Simulation summary

When v_Ca⁰ in orthorhombic Sr2CaMoN4 (Pmn2_1, no. 31) (32-atom cell, from the pure elements) is calculated with HSE06 (remark: doubtful: it includes the strain energy of another functional's geometry), the defect formation energy is 6.07 eV.
When a neutral Zn-on-Cu antisite (next to 10 Cu and 2 Zn) in Cu7Zn (Fm-3m) (32-atom cell) is calculated with r2SCAN, the electronic density of states near the Fermi level (within about 0.4 eV) is 0.272 states/eV per atom.
We ran r2SCAN on tetragonal Ba2UMnS4O2 (I4/mmm, no. 139) and found that its average volume per atom is 22.2 Å³ per atom.
We ran r2SCAN on monoclinic MgHf2S4 (C2/m, no. 12) and found that its lattice constant a is 13.90 Å, its unit-cell parameter b is 3.567 Å, its c-axis length is 6.172 Å, its ρ_calc is 6.141 g/cm^3, its average distance from each atom to its closest neighbor is 2.549 Å and its β (conventional cell) is 115.8 deg.
We ran SCAN on tetragonal CsRbPb2Br6 (P4/mmm, no. 123) (remark: doubtful: it includes the strain energy of another functional's geometry) and found that its energy relative to the composition-weighted average of CsPbBr3 and RbPbBr3 in their Pm-3m forms is -0.105 meV/atom.
We ran r2SCAN on VPd2Au2 (I4/mmm) and found that its lattice constant a is 2.791 Å and its c-axis length is 19.99 Å.
We ran AM05 on Bi substituting for Te in Ag3VTe4 (P-43m) (1 in 16) and found that its calculated widest band gap in the vicinity of the Fermi level is 0.237 eV and its calculated energy gap between occupied and unoccupied states is 0.000 eV.
When the (10-10) surface of Nb3CN2 (P-62m) (4.4 Å film) is calculated with N12, the electronic density of states near the Fermi level (within about 0.2 eV) is 0.808 states/eV per atom.
We ran HSE06 on orthorhombic BaYF5 (Immm, no. 71) and found that its ρ_calc is 3.505 g/cm^3, its average distance from each atom to its closest neighbor is 2.214 Å and its mean Ba–neighbor distance (6 nearest neighbors) is 2.625 Å.
When the (110) facet of cubic MgRh2Si (Fm-3m, no. 225) (8.4 Å film) is calculated with LDA, the electronic density of states near the Fermi level (within about 0.2 eV) is 0.462 states/eV per atom.
We ran PBEsol on orthorhombic Y3LuN2Bi2 (Imma, no. 74) and found that its electronic density of states near the Fermi level (within about 0.4 eV) is 0.137 states/eV per atom and its energy relative to the composition-weighted average of Y2NBi and Lu2NBi in their P4/nmm forms is 16.67 meV/atom.
We ran PBEsol on monoclinic Pd3RhNi (Cm, no. 8) and found that its electronic density of states near the Fermi level (within about 0.4 eV) is 1.576 states/eV per atom, its spin polarization near E_F is -18.84 %, its maximum site-projected spin moment is 0.837 Bohr magnetons and its energy relative to the composition-weighted average of Rh4Ni and Pd4Ni in their I4/m forms is 47.47 meV/atom.